compound	case	functional	result
first transition state in the aqueous cleavage of the Ga-O bond of Ga(OH)2(H2O)-OSn(OH)3 (a cluster model of an oxide of In, Ga, Zn or Sn, such as IGZO or ITO) by HF with H3O⁺	3 further explicit waters, etchant at 1 mol/L, its parts already together, a path on which the metal first binds the new group; at this point: Ga-F forms and 2 H transfers	ωB97M-V/SMD//B3LYP-D4	Wiberg bond order (WBO) of the gallium–oxygen bond to the leaving group 0.43; intrinsic atomic orbital partial charge on the central gallium atom 1.33 e; q_IAO(leaving O) -0.83 e; Wiberg index for the partially formed Ga-F bond 0.15
the fourth transition state in the aqueous cleavage of the Ga-O bond of Ga(OH)2(H2O)-OSi(OH)3 (a cluster model of a silicate of Ga) by H2O2 (keeping its O-O bond)	3 further explicit waters, etchant at 1 mol/L, a path on which the metal first binds the new group; at this point: Ga-O breaks	ωB97M-V/SMD//B3LYP-D4	Wiberg bond order (WBO) of the gallium–oxygen bond to the leaving group 0.11; intrinsic atomic orbital partial charge on the central gallium atom 1.36 e; q_IAO(leaving O) -0.90 e